Computed values

crystal	space group	system	method	result
C20Cl14N4	P-1	under 3 GPa	TPSSh	calculated Eg 1.92 eV
CsBaP	P4/nmm	-	mBEEF	electron effective mass m* 0.39 m_e